Task: estimate the r2SCAN ΔSCF result for a Ru atom (bonded to 1 O at 2.17 Å, 9 Ru at 2.62 to 2.75 Å and 1 Hf at 3.57 Å; in the electrode's outer plane) in a stack of a-HfO2 between ruthenium (0001) contacts (remark: atoms' shifts narrowly missed their lab check; one small model of the interface; the stack has a lower, rebuilt form).
Answer: ΔBE (Ru 3d, Fermi-referenced solid minus vacuum-referenced RuO4 gas) -15.37 eV and XPS binding-energy shift of Ru 3d referenced to the average line in the electrode's interior -0.23 eV

Task: estimate the GGA-PBEsol result for NbNiTe5 (space group Cmcm, #63) (r²SCAN geometry, a < b < c setting) (remark: without dispersion, so weakly bound layers or chains may lie too far apart).
Answer: Sharvin conductance per unit area through the (001) plane 0.226 ×10¹⁵ S/m², Sharvin conductance per unit area through the (100) plane 0.284 ×10¹⁵ S/m², Sharvin conductance per unit area through the (010) plane 0.0792 ×10¹⁵ S/m², Sharvin conductance per unit area through the (110) plane 0.275 ×10¹⁵ S/m², Sharvin conductance per unit area through the (101) plane 0.284 ×10¹⁵ S/m² and Sharvin conductance per unit area through the (011) plane 0.165 ×10¹⁵ S/m²

Task: estimate the PBEsol + Boltzmann transport with a constant mean free path result for SrCd2Ge2 (space group I4/mmm, #139) (geometry optimized at the r²SCAN level) (remark: not checked against measurements).
Answer: three-axis average of the transverse orbital MR at a field-mean free path product of 100 T nm 2.5 %, three-axis average of the transverse orbital MR at a field-mean free path product of 1000 T nm 64 %, longitudinal orbital MR (three-axis average, field × mean free path = 100 T nm) 1.3 % and longitudinal orbital MR (three-axis average, field × mean free path = 1000 T nm) 18 %

Task: estimate the rev-vdW-DF2 result for MoOCl(a) → MoCl(a) + O(a) on the Mo(111) facet (remark: this method puts whole depositions too far uphill).
Answer: energy of reaction with all species adsorbed separately 0.12 eV

Task: estimate the GGA-PBEsol result for the CsCl-type NiAl(110) / 4 atomic planes of W2N (fcc metal with ordered N in half of its octahedral holes)(001) / CsCl-type NiAl(110) junction (listed from the bottom up, matched at 3:2:3 surface cells, strained by up to 3.7%, each crystal's close-packed rows turned from the last one's by 11° then 11°) (remark: the same calculation in r2SCAN missed its lab check; an idealized interface).
Answer: adhesion work between W2N and the top NiAl 2.95 J m-2

Q: What does transition-state theory on optB88-vdW//r2SCAN+rVV10 give for tricarbonyl(trimethylenemethane)ruthenium adsorbed on a full inhibitor layer of 1-hexyne (bound by BuCCH → C6H9* + ½ H2; 5.6 per nm²) on bare TiN(100) slab (1.78 nm² surface unit cell, gas-phase pressure of 10 Pa) (remark: not checked against measurements; its electronic state is in doubt; with estimated vibrations)?
A: The lg θeq for molecular adsorption at 250 °C, with no reactions considered is -9.5.

Task: estimate the B3LYP-D4/C-PCM result for the third transition state in the aqueous cleavage of the Ge-O bond of GeCl2(OH)-OGeH3 (a cluster model of GeO2) by acid hydrolysis with H3O⁺ (3 further explicit waters, etchant at 1 mol/L, associative path; at this point: H transfer).
Answer: Ge-O bond distance (bond to the leaving group) 1.968 Å and magnitude of the imaginary frequency ν‡ 496 cm^-1

Task: estimate the ωB97M-V//ωB97X-D3(BJ) result for gaseous ZnEt(NMe2) (name: (dimethylamido)(ethyl)zinc) (remark: not checked against measurements; the ion is at best metastable).
Answer: adiabatic electron affinity Eea -0.29 eV and anion vertical detachment energy 0.60 eV

Q: What does r2SCAN+rVV10//rev-vdW-DF2 give for Al(N(CH3)2)3/Al3Sc(111) (Al/Sc-terminated) (remark: the same calculation in rev-vdW-DF2 missed its lab check)?
A: The adsorption energy (negative values indicate binding) is -2.13 eV and the formation energy taking Al(s), CH4(g), NH3(g) and H2(g) as the reference states is 3.59 eV.

Q: What does harmonic transition-state theory on rev-vdW-DF2 give for the formation of acac_ads and H_ads from Hacac_ads on the Rh(211) slab (Hacac: acetylacetone (enol), acac: acetylacetonate) (remark: this method missed its lab check on barriers)?
A: The log10 k_fwd (s⁻¹) at 200 °C is 7.2, the log10 k_fwd (s⁻¹) at 300 °C is 8.2, the log10 k_fwd (s⁻¹) at 400 °C is 9.0, the log10 of the reverse rate constant in s⁻¹ at 300 °C, per site at unit coverages is 4.5 and the log10 of the reaction probability per incident gas molecule at 300 °C is 0.0.

Q: What does LAK on r2SCAN geometries give for an O atom (bonded to 2 In and 2 Zn; 2.74 Å from the defect) at an O vacancy holding two H (charge +2; as one H on metal and a hydroxyl; the missing O was bonded to 2 Ga and 1 Zn; nearest metals Ga at 1.8 Å, Zn at 1.9 Å, Ga at 2.4 Å, In at 2.8 Å and Zn at 3.6 Å) in a-InGaZnO4 (cooling rate 270 K/ps) (remark: such values missed their lab check; a learned potential made the glass; includes a lasting rearrangement of the glass)?
A: The ¹⁷O quadrupole coupling constant (C_Q) is -2.33 MHz.

Q: What does PBE0-D3(BJ)/SMD//B3LYP-D4 with no outer waters give for the aqueous equilibrium [Si(C2H3O2)(OH)4]⁻ + C2H4O2 ⇌ [Si(C2H3O2)2(OH)3]⁻ + H2O (ligand, in any protonation state: acetate) (remark: not checked against measurements, and ωB97M-V/SMD's mean absolute error on binding constants is 8.1 log units)?
A: The log K at 25 °C is 1.5.

Task: estimate the optB88-vdW//rev-vdW-DF2 result for the fragmentation Ta(NH2)(HI)I2(a) → Ta(NH2)I2(a) + HI(a) on (10-11)-oriented ε-TaN with nitrogen termination (remark: this method puts whole depositions too far uphill).
Answer: energy of reaction with all species adsorbed separately -0.63 eV

Q: What does B2GP-PLYP-D3(BJ)//ωB97X-D3(BJ) give for the formation of the VH2⁺/O⁻ ion pair (cation rearranged) in electron collisions with free V(O)H2 molecules (remark: not checked against measurements; an electronic state is unsure)?
A: The 0 K thermochemical limit for the reaction is 11.87 eV.

Q: What does PBEsol (partly with r2SCAN force constants) + T-matrix and Boltzmann transport give for antimony replacing arsenic in gallium(III) arsenide (N_defect = 1E+20 cm-3, zero defect charge) (remark: the same calculation in r2SCAN missed its lab check)?
A: The average defect scattering rate of 0.5 THz phonons from mass contrast alone is 0.0063 ns⁻¹, the average defect scattering rate of 1 THz phonons from mass contrast alone is 0.14 ns⁻¹, the average defect scattering rate of 1.5 THz phonons from mass contrast alone is 1.7 ns⁻¹, the average defect scattering rate of 2 THz phonons from mass contrast alone is 9.7 ns⁻¹, the average defect scattering rate of 3 THz phonons from mass contrast alone is 5.5 ns⁻¹ and the average defect scattering rate of 4 THz phonons from mass contrast alone is 3.8 ns⁻¹.

Q: What does r²SCAN give for an In atom (bonded to 5 O; 3.40 Å from the defect) at interstitial H (charge -1; as H on metal; nearest metals In at 1.8 Å, Ga at 1.9 Å, Zn at 3.3 Å, In at 3.4 Å and In at 3.4 Å) in amorphous mixed oxide of indium, gallium and zinc in the atomic proportions 2:2:1 (remark: not checked against measurements; a learned potential made the glass; usually not the lowest form at this charge; includes a lasting rearrangement of the glass; without the cell's charged background, about 0.2 eV higher per unit of positive charge; with the core hole its sign may differ)?
A: The In 1s binding energy shift without final-state effects, relative to the In average in the defect-free film is 0.13 eV and the defect-induced initial-state shift in the In 1s binding energy of the same atom is -0.01 eV.

Task: estimate the r2SCAN-D4//ωB97X-D3(BJ) result for the gas-phase dissociative electron attachment e⁻ + Ga(tBu) → Ga⁻ + tBu (remark: not checked against measurements; an atom's spin-orbit lowering may be too small).
Answer: 0 K thermochemical limit for the reaction 1.50 eV

Task: estimate the optB88-vdW on rev-vdW-DF2 geometries result for an ordered monolayer of the thiol C11H24S (R-SH → RS* + ½ H2, R = undecyl) on bare (111)-oriented silver surface (remark: this kind of calculation missed its lab check; without the metal adatoms that real thiolates bind).
Answer: SAM packing density with the lowest energy per adsorbate (3.97 vs 4.63 vs 5.56) 4.63 molecules/nm²

Q: What does r2SCAN+rVV10//rev-vdW-DF2 give for the reaction Ir(MeCp)(cod)* → Ir(cyclo[CCH2CH2CHCHCH2CH2CH])(MeCp)* + H* on Ir(111) precovered with 5.6 NH per nm² (1.61 nm² cell, cod: 1,5-cyclooctadiene) (remark: the same calculation in rev-vdW-DF2 missed its lab check on clean surfaces' barriers; the layer has a lower arrangement that the search missed; the search may have missed a lower arrangement of the layer)?
A: The transition-state energy relative to the adsorbed reactant is 0.99 eV.

Q: What does r²SCAN give for a Ga atom (bonded to 5 O; to 4 O without the defect; 3.23 Å from the defect) at an O vacancy holding one H (charge -1; as H on metal; the missing O was bonded to 3 In and 1 Zn; nearest metals In at 2.2 Å, In at 2.2 Å, Zn at 2.3 Å, In at 2.3 Å and Ga at 3.2 Å) in amorphous mixed oxide of indium, gallium and zinc in the atomic proportions 4:2:3 (remark: such values missed their lab check; a learned potential made the glass; it may ionize in a larger cell; metals trap two of the electrons, and in HSE06 such forms are almost never as stable as charge +1)?
A: The ⁷¹Ga NMR quadrupolar coupling parameter C_Q is 17.4 MHz and the EFG tensor asymmetry is 0.32.

Task: estimate the HSE06 on r2SCAN+rVV10 geometries result for t-phase (P42/nmc) HfO2 with an uncompensated O-vacancy concentration of 3.12% of O sites (epitaxially constrained to the polar phase's 0% biaxially strained (111) plane, in its own most stable orientation, Hf32O62 cell) (remark: not checked against measurements).
Answer: computed electronic band gap (counting any defect levels) 1.98 eV

Q: What does r2SCAN+rVV10 give for Be-substituted rocksalt MgO (4 Be_Mg per 16-f.u. cell) (one special quasirandom structure, stress-free) (remark: not checked against measurements)?
A: The energy ΔE relative to a phase-separated mixture of 0.75 MgO (B1) and 0.25 BeO (B4) is 294.7 meV per formula unit.

Q: What does PBEsol on HSE06 geometries give for a carbon–fluorine defect pair (C_Si–F_i) in elemental silicon (charge 0, spin 1/2, about Cs symmetry, nucleus: Si with 4 Si at 2.35 to 2.41 Å, 4.17 Å from the atom with the most spin, mean of 2 alike) (remark: this charge is never the stable one; probably depends on the cell's size; the isotropic part lacks core polarization)?
A: The Si-29 contact hyperfine constant is -31.5 MHz and the anisotropic part b of the silicon-29 hyperfine interaction (where A∥ = a + 2b) is -0.20 MHz.

Q: What does RPBE//rev-vdW-DF2 give for an adlayer of atomic Ru on Al-terminated RuAl(100) (1.07 nm² cell) (remark: not checked against measurements; lies above a mixture of thinner and denser layers in rev-vdW-DF2; the program warned about an electronic state)?
A: The integral formation energy per adsorbate at 11.2 nm⁻², Ru(s) reference is 0.68 eV and the integral formation energy per adsorbate at 13.0 nm⁻², Ru(s) reference is 0.62 eV.